First-principles data

Within DFT (r2SCAN), a neutral Si-on-Ge antisite defect (SiGe) in orthorhombic CoNiGeSi (Pmn2₁) (32 atoms/cell) is found to have a density of states within about 0.4 eV of the Fermi energy of 0.332 states/eV per atom. CoNiTe4 (P-3m1) was studied in MACE-MPA-0 (machine-learned potential) (remark: without LO-TO splitting), where its highest phonon wavenumber at q = 0 (without LO–TO splitting) equals 212 cm⁻¹. Within DFT (PBE), monoclinic WMoSi₄ (C2/m) (remark: without LO-TO splitting) is found to have a highest phonon wavenumber at q = 0 (without LO–TO splitting) of 432 cm⁻¹. Within PBE+D3(BJ), a nanosheet of monoclinic HfZrSe₄ (P2₁/m) (2-layer) is found to have an ionization potential (IP) of 5.5 eV. monoclinic ScTaO₄ (001) (C2/m) (slab thickness = 6.5 Å) was studied in MACE-MPA-0 (machine-learned potential), where its specific surface energy equals 0.6 J/m2. Within optB88-vdW, cubic RuAl (P2₁3) is found to have a density of states within about 0.2 eV of the Fermi energy of 0.735 states/eV per atom. Within vdW-DF2, monoclinic CoNi₄Si₁₀ (100) (C2/m) (slab thickness = 11.0 Å) is found to have a specific surface energy of 1.0 J/m2. Within DFT-LDA, a Fe substitutional on Mo (FeMo) (next to 3 S and 3 Te) in trigonal Mo₂SSeTe₂ (P3m1) (1/8 substitution) is found to have a total spin magnetic moment of the cell of 2.001 μ_B and a largest local spin magnetic moment μ_spin of 1.943 μ_B.